Simulation summary

Compound  System  Functional  Remark  Result
pristine Ni(111)  ordered monolayer of the phosphonic acid C12H27O3P (R-PO(OH)2 → RPO3* + H2, R = dodecyl)  r2SCAN+rVV10 on rev-vdW-DF2 geometries  this kind of calculation missed its lab check  coverage Γ of lowest E per molecule (tested at 3.21, 3.85 and 4.81) 4.81 molecules/nm²
ZrO2(-111) (monoclinic, clean surface)  ordered monolayer of the thiol C12H23F3S (R-SH → RS* + H*, R = 12,12,12-trifluorododecyl, H* on a surface anion)  r2SCAN+rVV10 on rev-vdW-DF2 geometries  this kind of calculation missed its lab check; at one density or more, protons moved, so the layer isn't quite the equation's product  grafting density σ with the lower energy per molecule (tested at 2.25 and 4.51) 2.25 molecules/nm²
bare Al(111)  ordered monolayer of the phosphonic acid C12H11O3P (R-PO(OH)2 → RPO3H* + ½ H2, R = biphenyl-4-yl)  BEEF-vdW on rev-vdW-DF2 geometries  this kind of calculation missed its lab check; at one density or more, a proton has passed between the heads, so the equation gives their average form  coverage Γ of lowest E per molecule (tested at 3.63, 4.15 and 4.84) 3.63 molecules/nm²